compound & symmetry & system & functional & arsenic-75 quadrupolar coupling constant CQ [MHz] & site spin magnetisation (Voronoi-cell integration) [electrons] \\
\hline
zinc-blende AsGa & #216 & N–Ga complex (N_{As}–Ga_{As}), charge +1, spin 1/2, about C1 symmetry, nucleus: As with 4 Ga at 2.45 to 2.47 Å, 3.83 Å from the atom with the most spin & PBEsol on HSE06 geometries & 28.8 & 0.039 \\
4H-CSi & - & F–As complex (F_{C}–As_{Si}), 4H polytype, charge +1, spin 1/2, on the hexagonal site of Si and the quasi-cubic site of C, about C1 symmetry, nucleus: As with 3 C at 1.96 to 2.00 Å, part of the defect, 3.16 Å from the atom with the most spin & r2SCAN on HSE06 geometries & -171 & 0.064 \\